Computed values

ScZrSe, (101) film, about 10 Å thick (on the ordered crystal's own axes)
functional: MS-B86bl
work function: 3.31 eV

VCu2 (P6/mmm), (10-11) surface, 10.0 Å film
functional: GGA-PBEsol
work function: 4.66 eV

PdBr3 (C2/m), sheet, 2 layers
functional: r²SCAN+D3(BJ)
work function: 5.97 eV

BaMg5Pt2 (Immm), (010) surface, 12.2 Å film
functional: HISS
work function: 3.09 eV

RuB, (10-10) film, about 12 Å thick
functional: HSE
work function: 5.14 eV

tetragonal RhPd4Zn5 (P4/mmm), (101) surface plane, 11.9 Å film
functional: HISS
work function: 4.20 eV

TiNbPdZn (P4mm), (110) surface, 7.9 Å film
functional: GGA-PBEsol
work function: 4.21 eV

tetragonal HfTiSi (P4/nmm), (100) surface plane, 11.2 Å film
functional: HSE
work function: 3.97 eV